First-principles data

Q: What does HSE give for interstitial H in the near-interface region of the Al$_2$SiO$_5$/GaN(0001) system (2.4 Å into the GaN from interface 2, the N face, (000-1), of GaN against Al2SiO5, bonded to 1 Ga + 1 N at charge +1, bonded to 2 Ga at charge -1) (remark: one site in one model)?
A: The spin-only total magnetic moment of the supercell, charge state -1 is 0.00 μ_B, the shortest interatomic distance from the H atom to a bonded neighbour, Ga, charge state -1 is 1.723 Å and the IAO-based partial atomic charge on H at total charge -1 is -0.23 e.

Task: estimate the HSE result for Si on C's site near the interface of SiO2 on 4H-SiC(11-20) (3.8 Å into the 4H-SiC from interface 1, at a site bonded to 4 Si) (remark: one site in one model).
Answer: spin-only total magnetic moment of the supercell, charge state +1 1 μ_B, minimum bond length at the Si atom (Si–Si bond), charge state +1 2.166 Å, IAO-based partial atomic charge on Si at total charge +1 -0.12 e and highest Hirshfeld atomic spin density, on Si, q = +1 0.23 μ_B

Q: What does HSE give for defect complex V_O + 2 H near the heterointerface of an amorphous ZrO$_2$ film on amorphous Al$_2$O$_3$ (a-Al$_2$O$_3$ side of interface 1, d = 0.1 Å) (remark: one site in one model; the passivant doesn't stay bonded at the defect; the defect moves or rebonds away from this site; its depth differs with its charge)?
A: The spin-only total magnetic moment of the supercell, charge state +3 is 1 μ_B and the highest Hirshfeld atomic spin density, on Zr, q = +3 is 0.33 μ_B.

Task: estimate the HSE result for Ga_Hf point defect close to the interface of amorphous HfO$_2$ on amorphous InGaZn$_4$O$_7$ (layer: amorphous HfO$_2$, distance from interface 2: 6.0 Å, bonded atoms: 6 O) (remark: one site in one model).
Answer: spin-only total magnetic moment of the supercell, charge state +3 0.00 μ_B, shortest interatomic distance from the Ga atom to a bonded neighbour, O, charge state +3 1.904 Å and IAO-based partial atomic charge on Ga at total charge +3 1.07 e

Q: What does HSE06+D3(BJ) give for F_O at a singly Hf-coordinated O dangling-bond site near the amorphous HfO$_2$/1L-MoS$_2$ interface (a-HfO$_2$ side of interface 1, d = 2.0 Å) (remark: one site in one model)?
A: The spin-only total magnetic moment of the supercell, charge state 0 is 0.00 μ_B, the shortest interatomic distance from the F atom to a bonded neighbour, Hf, charge state 0 is 1.912 Å and the IAO-based partial atomic charge on F at total charge 0 is -0.50 e.

Q: What does HSE give for gallium vacancy in the vicinity of the interface between a pseudomorphic Al$_{0.25}$Ga$_{0.75}$N layer and GaN(0001) (1.0 Å from interface 2 into the Al$_{0.25}$Ga$_{0.75}$N facing the N-polar (000$\bar{1}$) face of GaN, bonded to 4 N) (remark: one site in one model; a broken-symmetry spin state)?
A: The spin-only total magnetic moment of the supercell, charge state +1 is 0.00 μ_B, the minimum N–N distance across the vacancy (q = +1) is 3.57 Å and the highest Hirshfeld atomic spin density, on N, q = +1 is -0.75 μ_B.

Q: What does HSE give for O interstitial defect in the vicinity of the orthorhombic Hf$_{0.5}$Zr$_{0.5}$O$_2$(100)/a-SiO$_2$ interface (0.4 Å into the orthorhombic Hf0.5Zr0.5O2 from interface 2, bonded to 1 Hf + 1 Si + 1 Zr at charge +2, bonded to 1 Hf + 1 Si + 1 Zr at charge -2) (remark: one site in one model; the defect moves or rebonds away from this site)?
A: The spin-only total magnetic moment of the supercell, charge state +1 is 1 μ_B, the shortest interatomic distance from the O atom to a bonded neighbour, Si, charge state +1 is 1.632 Å, the IAO-based partial atomic charge on O at total charge +1 is -0.86 e and the highest Hirshfeld atomic spin density, on O, q = +1 is 0.59 μ_B.

Task: estimate the HSE result for an O vacancy with added OH near the interface of SiO2 on Si(001) (model 2) (0.8 Å from interface 1 on the Si side) (remark: one site in one model).
Answer: spin-only total magnetic moment of the supercell, charge state -1 0.00 μ_B

Q: What does HSE give for interstitial H near the interface of Al2O3 on cation-terminated In0.5Ga0.5As(001) (4.4 Å into the amorphous Al2O3 from interface 1, the upper cation-terminated (001) face of In0.5Ga0.5As against Al2O3, bonded to 1 O at charge +1, bonded to 1 Al at charge -1) (remark: one site in one model; its depth differs with its charge)?
A: The spin-only total magnetic moment of the supercell, charge state +1 is 0.00 μ_B, the shortest interatomic distance from the H atom to a bonded neighbour, O, charge state +1 is 0.977 Å and the IAO-based partial atomic charge on H at total charge +1 is 0.39 e.

Q: What does HSE give for a Si vacancy near the Si$_2$N$_2$O/Si(001) interface (0.9 Å into the Si from interface 2, at a site bonded to 1 N + 1 O + 2 Si) (remark: one site in one model; a broken-symmetry spin state)?
A: The spin-only total magnetic moment of the supercell, charge state 0 is 0.00 μ_B, the closest O···Si approach across the vacancy at charge state 0 is 1.70 Å and the highest Hirshfeld atomic spin density, on Si, q = 0 is 0.48 μ_B.

Task: estimate the HSE result for N on O's site near the interface of amorphous SiO2 on amorphous InGaZnO4 (1.3 Å into the amorphous InGaZnO4 from interface 1, at a site bonded to 1 Ga + 2 In) (remark: one site in one model).
Answer: spin-only total magnetic moment of the supercell, charge state +4 1 μ_B, shortest interatomic distance from the N atom to a bonded neighbour, O, charge state +4 1.146 Å, IAO-based partial atomic charge on N at total charge +4 0.15 e and highest Hirshfeld atomic spin density, on N, q = +4 0.61 μ_B

Q: What does HSE give for N_O near the SiO$_2$/GaN polar-face interfaces (interface 1, GaN (0001) (Ga face)/amorphous SiO$_2$, d = 5.8 Å into the SiO$_2$, site bonded to 2 Si atoms) (remark: one site in one model)?
A: The spin-only total magnetic moment of the supercell, charge state 0 is 1 μ_B, the shortest interatomic distance from the N atom to a bonded neighbour, Si, charge state 0 is 1.718 Å, the IAO-based partial atomic charge on N at total charge 0 is -0.80 e and the highest Hirshfeld atomic spin density, on N, q = 0 is 0.77 μ_B.

Task: estimate the HSE result for V_Ga near the interface of HfO$_2$ with the (0001) face of GaN (6.1-Å depth in GaN relative to interface 1, (0001) (Ga-polar) GaN face adjoining HfO$_2$, bonded to 4 N atoms) (remark: one site in one model; the defect moves or rebonds away from this site).
Answer: spin-only total magnetic moment of the supercell, charge state +4 1 μ_B, minimum N–N distance across the vacancy (q = +4) 1.26 Å and highest Hirshfeld atomic spin density, on N, q = +4 0.75 μ_B

Task: estimate the HSE result for a •N≡Ga2Al dangling bond with an added F, near the interface of Si$_3$N$_4$ on polar-face Al$_{0.25}$Ga$_{0.75}$N (1.1 Å from the Si$_3$N$_4$/N-face Al$_{0.25}$Ga$_{0.75}$N(000$\bar{1}$) interface (interface 2), on the Al$_{0.25}$Ga$_{0.75}$N side) (remark: one site in one model; the passivant doesn't stay bonded at the defect; the defect moves or rebonds away from this site).
Answer: spin-only total magnetic moment of the supercell, charge state -2 0.00 μ_B, shortest interatomic distance from the F atom to a bonded neighbour, Si, charge state -2 1.710 Å and IAO-based partial atomic charge on F at total charge -2 -0.52 e

Q: What does HSE give for interstitial hydrogen near the interfaces of SiO$_2$ with the two polar faces of Al$_{0.25}$Ga$_{0.75}$N (1.0 Å into a-SiO$_2$ from interface 1, where SiO$_2$ meets the metal-polar (0001) face of Al$_{0.25}$Ga$_{0.75}$N, +1 charge: 1 O neighbour(s), -1 charge: 1 Ga neighbour(s)) (remark: one site in one model; the H stays a proton, with its electrons on the stack's own atoms)?
A: The spin-only total magnetic moment of the supercell, charge state 0 is 1 μ_B, the shortest interatomic distance from the H atom to a bonded neighbour, O, charge state 0 is 1.049 Å, the IAO-based partial atomic charge on H at total charge 0 is 0.39 e and the highest Hirshfeld atomic spin density, on Ga, q = 0 is 0.55 μ_B.

Task: estimate the HSE result for interstitial W inside the layer in free-standing monolayer WSi2N4 (remark: the same atoms are lower as another defect; such sites, shapes and spins missed their lab check).
Answer: μ$_{spin}$, net, at charge +2 0.0 μ_B, μ$_{spin}$, net, at charge +1 1 μ_B, μ$_{spin}$, net, at charge 0 0.0 μ_B, μ$_{spin}$, net, at charge -1 1 μ_B and μ$_{spin}$, net, at charge -2 0.0 μ_B